DFT results

formula  system  theory  remark  participation of the named motion in the band [%]
α-cristobalite SiO2(101) with a single-silanol density of 4.9 nm⁻²  band of the skeletal bend at CH bonded to two C (the lower in wavenumber of 2 such; one mode per cell) at the reacting site after the step O-H* + SiPh(OMe)3 → O-SiPh(OMe)2* + MeOH, 1.6 nm² cell  r2SCAN+rVV10  the product may have lower forms  68